Calculated properties

Formula  Symmetry  System  Functional  Remark  Result
La2CuPtAu2Ge4  C222  -  DFT-r2SCAN  -  atomic volume 19.9 A^3/atom
SrYNO  P4/mmm  -  DFT-HSE06  -  heat of formation -2.18 eV per atom
Nb4Au intermetallic  I4/m  -  PET-OMAD-S (machine-learned potential)  without LO-TO splitting  highest Γ-point phonon frequency 203 cm^-1
Mn2FeCo intermetallic  Pmm2  pressurized to 4 GPa  WC  -  DOS within ~0.2 eV of EF 1.101 states/eV per atom; ⟨vF⟩ 2.846 10⁵ m/s
hafnium chromium nitride Hf2CrN3  Immm  +1.5% (001) biaxial strain  DFT-HSE06  -  magnetization M 0.47 μB/atom
NaRuPb2O6  R3  -  MACE-MPA-0 (machine-learned potential)  -  elastic tensor component C44 20.95 GPa; Poisson's ratio (Voigt–Reuss–Hill average) 0.293; isotropic aggregate VP 3.326 km/s; S-wave velocity of the polycrystalline material 1.800 km/s; elastic-constant Debye temperature TD 245.2 K
YPd2Al  P63/mmc  at 6 GPa  PET-OMAD-S (machine-learned potential)  -  atomic volume 17.4 A^3/atom
lithium indium gallium sulfide Li2InGaS4  I-4  -  DFT-PBEsol  -  static εr 8.0
TlInCl2F4  C2/m  -  DFT (LDA)  -  calculated bandgap 0.97 eV
ZrVSn  I4/mmm  -  SOGGA11  -  atomic volume 20.6 A^3/atom
MgHgS2  C2/m  -  SG4  -  bulk modulus 33 GPa
BiSbSe2Te  P21/m  pressurized to 3 GPa  rVV10  -  atomic volume 29.1 A^3/atom